When solid C4H9F3Si (SMILES C[Si](C)(C)C(F)(F)F) (molecular crystal, space group P21/m, 2 formula units per primitive cell) is calculated with r²SCAN-D4//rev-vdW-DF2 (remark: the same calculation in rev-vdW-DF2 missed its lab check on differences between like compounds), the vibrationless sublimation energy Δ_subE at 0 K is 50.9 kJ/mol, the enthalpy of sublimation at 298 K is 45.8 kJ/mol and the D4 dispersion contribution to the static sublimation energy is 27.5 kJ/mol. When the sublimation Ir2(C3H3N2)2(CO)4(s) → Ir2(C3H3N2)2(CO)4(g) (C3H3N2 has SMILES c1cn[n-]c1) (molecular crystal, space group Pnma, 4 formula units per primitive cell, hypothetical packing copied from the Rh analogue) is calculated with PBE0-D4//rev-vdW-DF2 (remark: the same calculation in rev-vdW-DF2 missed its lab check on differences between like compounds), the vibrationless sublimation energy Δ_subE at 0 K is 118.2 kJ/mol, the enthalpy of sublimation at 298 K, estimated as the static sublimation energy minus 2RT is 113.3 kJ/mol and the D4 dispersion contribution to the static sublimation energy is 132.5 kJ/mol.